Relaxed structures from a DFT study of SiCl4 adsorbed on Co/Si-terminated CoSi(100) precovered with 3.4 CO per nm²

They can include metastable forms and reference structures, such as a clean host or a free molecule. Learned potentials proposed many of the starting structures, and made any amorphous part.

A slab (C4Cl4Co48O4Si49), relaxed in rev-vdW-DF2 with the first 48 atoms held:
109
Lattice="12.4992 0 0 -3.1248 9.3744 0 0 0 27.5" pbc="T T F"
Co 0 2.219 6
Co 6.25 2.219 6
Co 3.125 5.344 6
Co 9.374 5.344 6
Co 0 8.469 6
Co 6.25 8.469 6
Si 0.983 0 6.055
Si 7.232 0 6.055
Si 4.107 3.125 6.055
Si 10.357 3.125 6.055
Si 0.983 6.25 6.055
Si 7.232 6.25 6.055
Si 4.687 0.58 6.874
Si 10.937 0.58 6.874
Co 2.468 1.562 6.929
Co 8.718 1.562 6.929
Si 1.562 3.704 6.874
Si 7.812 3.704 6.874
Co -0.657 4.687 6.929
Co 5.593 4.687 6.929
Si -1.562 6.829 6.874
Si 4.687 6.829 6.874
Co 2.468 7.812 6.929
Co 8.718 7.812 6.929
Co 4.687 2.468 8.21
Co 10.937 2.468 8.21
Co 1.562 5.593 8.21
Co 7.812 5.593 8.21
Co -1.562 8.718 8.21
Co 4.687 8.718 8.21
Si 0.58 1.562 8.264
Si 6.829 1.562 8.264
Si 3.704 4.687 8.264
Si 9.954 4.687 8.264
Si 0.58 7.812 8.264
Si 6.829 7.812 8.264
Co 5.344 0 9.138
Co 11.594 0 9.138
Si 3.125 0.983 9.084
Si 9.374 0.983 9.084
Co 2.219 3.125 9.138
Co 8.469 3.125 9.138
Si 0 4.107 9.084
Si 6.25 4.107 9.084
Co -0.906 6.25 9.138
Co 5.344 6.25 9.138
Si 3.125 7.232 9.084
Si 9.374 7.232 9.084
Co 0.017 2.223 10.433
Co 6.267 2.223 10.419
Co 3.136 5.341 10.424
Co 9.386 5.333 10.413
Co 0.011 8.47 10.421
Co 6.267 8.475 10.427
Si 0.985 0 10.493
Si 7.239 0.009 10.491
Si 4.117 3.127 10.484
Si 10.361 3.128 10.495
Si 0.984 6.257 10.491
Si 7.236 6.251 10.485
Si 4.707 0.569 11.292
Si 10.95 0.559 11.305
Co 2.475 1.556 11.333
Si 1.582 3.688 11.313
Si 7.831 3.693 11.295
Co -0.661 4.696 11.343
Co 5.591 4.695 11.34
Si -1.557 6.818 11.3
Si 4.701 6.82 11.291
Co 2.457 7.82 11.341
Co 8.733 7.78 11.298
Co 8.714 1.564 11.36
Co 4.739 2.444 12.599
Co 10.975 2.463 12.603
Co 1.605 5.586 12.604
Co 7.856 5.574 12.597
Co -1.526 8.698 12.612
Co 4.721 8.688 12.594
Si 3.719 4.619 12.823
Si 0.601 1.513 12.87
Si 6.853 1.487 12.87
Si 9.968 4.635 12.874
Si 0.591 7.749 12.872
Si 6.85 7.758 12.865
Si 3.203 0.891 13.413
Si 0.079 4.015 13.426
Si 6.321 4.012 13.426
Si 3.199 7.133 13.426
Si 9.427 7.172 13.44
Co 8.449 9.295 13.425
Si 9.472 0.886 13.471
Co 2.22 3.019 13.521
Co 8.475 3.008 13.564
Co -0.89 6.117 13.568
Co 5.359 6.12 13.563
Co 2.24 9.24 13.572
C 5.459 0.022 15.314
C 8.571 3.129 15.309
C -0.793 6.215 15.311
C 5.471 6.261 15.306
Cl 2.612 3.408 15.839
O 5.526 0.149 16.462
O 8.641 3.23 16.46
O -0.711 6.293 16.464
O 5.547 6.369 16.455
Cl 1.894 0.261 16.713
Cl -0.512 2.568 16.679
Si 1.443 2.204 17.083
Cl 1.903 2.71 18.988

A slab (C4Cl4Co48O4Si49), relaxed in rev-vdW-DF2 with the first 48 atoms held:
109
Lattice="12.4992 0 0 -3.1248 9.3744 0 0 0 27.5" pbc="T T F"
Co 0 2.219 6
Co 6.25 2.219 6
Co 3.125 5.344 6
Co 9.374 5.344 6
Co 0 8.469 6
Co 6.25 8.469 6
Si 0.983 0 6.055
Si 7.232 0 6.055
Si 4.107 3.125 6.055
Si 10.357 3.125 6.055
Si 0.983 6.25 6.055
Si 7.232 6.25 6.055
Si 4.687 0.58 6.874
Si 10.937 0.58 6.874
Co 2.468 1.562 6.929
Co 8.718 1.562 6.929
Si 1.562 3.704 6.874
Si 7.812 3.704 6.874
Co -0.657 4.687 6.929
Co 5.593 4.687 6.929
Si -1.562 6.829 6.874
Si 4.687 6.829 6.874
Co 2.468 7.812 6.929
Co 8.718 7.812 6.929
Co 4.687 2.468 8.21
Co 10.937 2.468 8.21
Co 1.562 5.593 8.21
Co 7.812 5.593 8.21
Co -1.562 8.718 8.21
Co 4.687 8.718 8.21
Si 0.58 1.562 8.264
Si 6.829 1.562 8.264
Si 3.704 4.687 8.264
Si 9.954 4.687 8.264
Si 0.58 7.812 8.264
Si 6.829 7.812 8.264
Co 5.344 0 9.138
Co 11.594 0 9.138
Si 3.125 0.983 9.084
Si 9.374 0.983 9.084
Co 2.219 3.125 9.138
Co 8.469 3.125 9.138
Si 0 4.107 9.084
Si 6.25 4.107 9.084
Co -0.906 6.25 9.138
Co 5.344 6.25 9.138
Si 3.125 7.232 9.084
Si 9.374 7.232 9.084
Co 0.012 2.209 10.413
Co 6.26 2.217 10.424
Co 3.135 5.346 10.421
Co 9.392 5.351 10.427
Co 0.018 8.472 10.433
Co 6.267 8.472 10.419
Si 0.987 0.003 10.494
Si 7.241 0.002 10.484
Si 4.109 3.132 10.491
Si 10.36 3.127 10.485
Si 0.985 6.25 10.494
Si 7.239 6.259 10.492
Si 4.707 0.563 11.313
Si 10.956 0.569 11.294
Co 2.464 1.571 11.342
Co 8.715 1.57 11.34
Si 1.568 3.693 11.3
Si 7.826 3.695 11.292
Co -0.642 4.655 11.298
Co 5.581 4.695 11.341
Si -1.55 6.808 11.306
Si 4.707 6.819 11.292
Co 2.475 7.805 11.333
Co 8.714 7.814 11.36
Co 4.729 2.461 12.605
Co 10.98 2.451 12.597
Co 1.599 5.573 12.613
Co 7.846 5.562 12.595
Co -1.524 8.713 12.602
Co 4.739 8.694 12.598
Si 6.843 1.494 12.822
Si 0.593 1.512 12.869
Si 3.717 4.624 12.875
Si 9.974 4.633 12.868
Si 6.855 7.737 12.87
Si 0.601 7.762 12.87
Si 3.205 0.89 13.426
Si 9.446 0.886 13.425
Si 0.052 4.048 13.44
Si 6.322 4.009 13.426
Co -0.925 6.17 13.426
Si 3.204 7.141 13.413
Si 9.472 7.137 13.472
Co 2.221 9.268 13.521
Co 2.234 2.991 13.568
Co 8.482 2.993 13.564
Co 5.366 6.117 13.572
Co 8.477 9.261 13.563
C 11.712 0.033 15.305
C 2.326 3.079 15.312
C 8.572 3.116 15.309
C 5.474 6.288 15.311
Cl 5.739 0.278 15.84
O 11.794 0.161 16.452
O 2.402 3.148 16.466
O 8.625 3.206 16.461
O 5.553 6.431 16.457
Cl 1.914 6.497 16.705
Cl -0.502 8.793 16.684
Si 1.455 8.437 17.082
Cl 1.92 8.938 18.987

A slab (C4Cl4Co48O4Si49), relaxed in rev-vdW-DF2 with the first 48 atoms held:
109
Lattice="12.4992 0 0 -3.1248 9.3744 0 0 0 27.5" pbc="T T F"
Co 0 2.219 6
Co 6.25 2.219 6
Co 3.125 5.344 6
Co 9.374 5.344 6
Co 0 8.469 6
Co 6.25 8.469 6
Si 0.983 0 6.055
Si 7.232 0 6.055
Si 4.107 3.125 6.055
Si 10.357 3.125 6.055
Si 0.983 6.25 6.055
Si 7.232 6.25 6.055
Si 4.687 0.58 6.874
Si 10.937 0.58 6.874
Co 2.468 1.562 6.929
Co 8.718 1.562 6.929
Si 1.562 3.704 6.874
Si 7.812 3.704 6.874
Co -0.657 4.687 6.929
Co 5.593 4.687 6.929
Si -1.562 6.829 6.874
Si 4.687 6.829 6.874
Co 2.468 7.812 6.929
Co 8.718 7.812 6.929
Co 4.687 2.468 8.21
Co 10.937 2.468 8.21
Co 1.562 5.593 8.21
Co 7.812 5.593 8.21
Co -1.562 8.718 8.21
Co 4.687 8.718 8.21
Si 0.58 1.562 8.264
Si 6.829 1.562 8.264
Si 3.704 4.687 8.264
Si 9.954 4.687 8.264
Si 0.58 7.812 8.264
Si 6.829 7.812 8.264
Co 5.344 0 9.138
Co 11.594 0 9.138
Si 3.125 0.983 9.084
Si 9.374 0.983 9.084
Co 2.219 3.125 9.138
Co 8.469 3.125 9.138
Si 0 4.107 9.084
Si 6.25 4.107 9.084
Co -0.906 6.25 9.138
Co 5.344 6.25 9.138
Si 3.125 7.232 9.084
Si 9.374 7.232 9.084
Co 0.016 2.22 10.422
Co 6.257 2.223 10.425
Co 3.138 5.346 10.421
Co 9.395 5.351 10.429
Co 0.01 8.452 10.419
Co 6.262 8.473 10.419
Si 7.235 0.009 10.489
Si 4.11 3.124 10.498
Si 10.362 3.136 10.489
Si 0.988 6.246 10.493
Si 7.239 6.258 10.487
Si -2.141 9.373 10.488
Si 4.694 0.566 11.303
Si 10.95 0.573 11.29
Co 2.484 1.529 11.295
Co 8.702 1.572 11.345
Si 1.576 3.685 11.299
Si 7.827 3.693 11.293
Co -0.644 4.676 11.339
Co 5.583 4.693 11.348
Si -1.542 6.81 11.319
Si 4.706 6.819 11.291
Co 2.469 7.816 11.339
Co 8.713 7.822 11.344
Co 4.727 2.442 12.626
Co 10.962 2.444 12.588
Co 1.619 5.591 12.612
Co 7.849 5.565 12.589
Co -1.52 8.718 12.606
Co 4.731 8.693 12.6
Si 0.588 7.758 12.833
Si 0.593 1.524 12.865
Si 6.842 1.481 12.876
Si 3.733 4.627 12.884
Si 9.978 4.625 12.873
Si 6.85 7.747 12.856
Si 3.174 0.922 13.438
Si 9.445 0.887 13.428
Co 2.2 3.048 13.411
Si 0.093 4.019 13.446
Si 6.326 4.006 13.428
Si 3.212 7.131 13.427
Si 9.443 7.143 13.428
Co -0.927 6.159 13.514
Co 8.481 2.994 13.572
Co 5.381 6.123 13.567
Co 2.237 9.219 13.572
Co 8.476 9.261 13.559
C 11.732 0.012 15.3
C 8.584 3.162 15.313
C 5.51 6.273 15.306
C 2.247 9.292 15.321
Cl -0.764 6.635 15.885
O 11.823 0.11 16.45
O 8.652 3.294 16.46
O 5.613 6.398 16.451
O 2.249 9.34 16.478
Cl 2.3 5.511 16.675
Cl -0.327 3.468 16.877
Si 0.328 5.371 17.137
Cl -0.01 6.001 19.032

A slab (C4Cl4Co48O4Si49), relaxed in rev-vdW-DF2 with the first 48 atoms held:
109
Lattice="12.4992 0 0 -3.1248 9.3744 0 0 0 27.5" pbc="T T F"
Co 0 2.219 6
Co 6.25 2.219 6
Co 3.125 5.344 6
Co 9.374 5.344 6
Co 0 8.469 6
Co 6.25 8.469 6
Si 0.983 0 6.055
Si 7.232 0 6.055
Si 4.107 3.125 6.055
Si 10.357 3.125 6.055
Si 0.983 6.25 6.055
Si 7.232 6.25 6.055
Si 4.687 0.58 6.874
Si 10.937 0.58 6.874
Co 2.468 1.562 6.929
Co 8.718 1.562 6.929
Si 1.562 3.704 6.874
Si 7.812 3.704 6.874
Co -0.657 4.687 6.929
Co 5.593 4.687 6.929
Si -1.562 6.829 6.874
Si 4.687 6.829 6.874
Co 2.468 7.812 6.929
Co 8.718 7.812 6.929
Co 4.687 2.468 8.21
Co 10.937 2.468 8.21
Co 1.562 5.593 8.21
Co 7.812 5.593 8.21
Co -1.562 8.718 8.21
Co 4.687 8.718 8.21
Si 0.58 1.562 8.264
Si 6.829 1.562 8.264
Si 3.704 4.687 8.264
Si 9.954 4.687 8.264
Si 0.58 7.812 8.264
Si 6.829 7.812 8.264
Co 5.344 0 9.138
Co 11.594 0 9.138
Si 3.125 0.983 9.084
Si 9.374 0.983 9.084
Co 2.219 3.125 9.138
Co 8.469 3.125 9.138
Si 0 4.107 9.084
Si 6.25 4.107 9.084
Co -0.906 6.25 9.138
Co 5.344 6.25 9.138
Si 3.125 7.232 9.084
Si 9.374 7.232 9.084
Co 0.014 2.229 10.435
Co 6.268 2.227 10.424
Co 3.137 5.342 10.423
Co 9.387 5.345 10.423
Co 0.01 8.469 10.417
Co 6.262 8.455 10.413
Si 0.983 0.013 10.492
Si 7.234 0.001 10.482
Si 4.116 3.129 10.486
Si 10.362 3.125 10.5
Si 7.238 6.247 10.495
Si 0.987 6.256 10.489
Si 4.699 0.572 11.292
Si 10.947 0.563 11.306
Co 8.731 1.528 11.29
Co 2.465 1.558 11.331
Si 1.578 3.686 11.319
Si 7.829 3.684 11.302
Si -1.544 6.821 11.289
Si 4.701 6.818 11.29
Co 2.461 7.824 11.338
Co 8.716 7.814 11.338
Co -0.662 4.693 11.358
Co 5.601 4.689 11.354
Co 4.726 2.446 12.59
Co 10.972 2.436 12.621
Co 1.605 5.59 12.599
Co 7.865 5.585 12.616
Co -1.525 8.699 12.599
Co 4.73 8.699 12.593
Si 3.722 4.624 12.808
Si 6.833 7.75 12.847
Si 0.599 1.493 12.92
Si 6.85 1.513 12.858
Si 9.987 4.62 12.892
Si 0.595 7.762 12.86
Si 3.194 0.902 13.42
Si 9.417 0.921 13.428
Co 8.45 3.043 13.413
Si 0.085 4.013 13.444
Si 3.194 7.144 13.426
Si 9.464 7.127 13.418
Co 2.221 3.033 13.526
Si 6.348 4.009 13.469
Co -0.876 6.133 13.566
Co 5.345 6.131 13.558
Co 8.466 9.203 13.575
Co 2.239 9.254 13.562
C 5.502 0.048 15.3
C 5.431 6.228 15.308
C -0.759 6.289 15.303
C 8.317 9.096 15.315
Cl 2.758 3.537 15.801
O 5.599 0.178 16.445
O -0.664 6.428 16.449
O 5.487 6.313 16.46
O 8.15 8.967 16.454
Cl 2.049 0.458 16.848
Cl -0.327 2.83 16.811
Si 1.631 2.418 17.152
Cl 2.181 2.996 19.013

A slab (C4Cl4Co48O4Si49), relaxed in rev-vdW-DF2 with the first 48 atoms held:
109
Lattice="12.4992 0 0 -3.1248 9.3744 0 0 0 27.5" pbc="T T F"
Co 0 2.219 6
Co 6.25 2.219 6
Co 3.125 5.344 6
Co 9.374 5.344 6
Co 0 8.469 6
Co 6.25 8.469 6
Si 0.983 0 6.055
Si 7.232 0 6.055
Si 4.107 3.125 6.055
Si 10.357 3.125 6.055
Si 0.983 6.25 6.055
Si 7.232 6.25 6.055
Si 4.687 0.58 6.874
Si 10.937 0.58 6.874
Co 2.468 1.562 6.929
Co 8.718 1.562 6.929
Si 1.562 3.704 6.874
Si 7.812 3.704 6.874
Co -0.657 4.687 6.929
Co 5.593 4.687 6.929
Si -1.562 6.829 6.874
Si 4.687 6.829 6.874
Co 2.468 7.812 6.929
Co 8.718 7.812 6.929
Co 4.687 2.468 8.21
Co 10.937 2.468 8.21
Co 1.562 5.593 8.21
Co 7.812 5.593 8.21
Co -1.562 8.718 8.21
Co 4.687 8.718 8.21
Si 0.58 1.562 8.264
Si 6.829 1.562 8.264
Si 3.704 4.687 8.264
Si 9.954 4.687 8.264
Si 0.58 7.812 8.264
Si 6.829 7.812 8.264
Co 5.344 0 9.138
Co 11.594 0 9.138
Si 3.125 0.983 9.084
Si 9.374 0.983 9.084
Co 2.219 3.125 9.138
Co 8.469 3.125 9.138
Si 0 4.107 9.084
Si 6.25 4.107 9.084
Co -0.906 6.25 9.138
Co 5.344 6.25 9.138
Si 3.125 7.232 9.084
Si 9.374 7.232 9.084
Co 0.012 2.231 10.43
Co 6.264 2.228 10.433
Co 3.138 5.347 10.423
Co 9.385 5.347 10.424
Co 0.013 8.459 10.412
Co 6.261 8.46 10.413
Si 0.983 0.002 10.48
Si 7.233 0.002 10.487
Si 4.113 3.129 10.496
Si 10.36 3.134 10.497
Si 0.987 6.252 10.497
Si 7.235 6.253 10.503
Si 4.696 0.569 11.303
Si 10.942 0.57 11.298
Co 2.481 1.532 11.287
Co 8.729 1.527 11.298
Si 1.576 3.691 11.301
Si 7.829 3.686 11.304
Si -1.549 6.819 11.293
Si 4.709 6.818 11.296
Co 2.466 7.82 11.338
Co 8.711 7.822 11.342
Co -0.657 4.694 11.365
Co 5.596 4.688 11.362
Co 4.719 2.447 12.614
Co 10.968 2.455 12.608
Co 1.617 5.593 12.616
Co 7.865 5.59 12.621
Co -1.511 8.704 12.586
Co 4.736 8.698 12.598
Si 0.604 1.522 12.836
Si 6.853 1.5 12.882
Si 3.732 4.624 12.868
Si 9.984 4.63 12.885
Si 0.595 7.765 12.857
Si 6.851 7.764 12.901
Si 3.175 0.926 13.426
Si 9.448 0.916 13.432
Co 2.2 3.047 13.413
Co 8.457 3.038 13.415
Si 3.206 7.149 13.428
Si 9.453 7.157 13.433
Si 0.101 4.019 13.475
Si 6.358 4.004 13.466
Co 8.515 9.264 13.548
Co -0.891 6.146 13.561
Co 5.352 6.123 13.564
Co 2.232 9.236 13.565
C 11.888 0.178 15.258
C 5.309 6.087 15.316
C -0.812 6.258 15.31
C 2.185 9.334 15.316
O 12.105 0.421 16.367
O 5.234 0.023 16.467
O 5.238 6.044 16.47
O -0.759 6.359 16.46
Cl 8.637 0.178 16.614
Cl 7.522 7.591 18.435
Si 6.103 9.045 18.513
Cl 9.985 1.326 19.418
Cl 4.478 8.372 19.527
